crystal; space group; system; theory; remark; result
InSc2CSn; P4/mmm; -; AM05; doubtful: it includes the strain energy of another functional's geometry; formation energy -0.3 eV per atom
CaAuSb; P6_3mc; biaxially strained by +2.4% in the (10-10) plane, cell otherwise fixed; PET-OMat-S (machine-learned potential); -; "energy relative to the unstrained cell 8.814 meV/atom; mean in-plane stress, positive in tension 2.219 GPa"
Ni2AgCu5; C2/m; ε_biax = +2% in the (010) plane; GGA-PBEsol; -; net magnetic moment 0.0 μB per atom
C2HgN2Se2; P2_1/c; -; HSE06+D3(BJ); -; calculated band gap 3.2 eV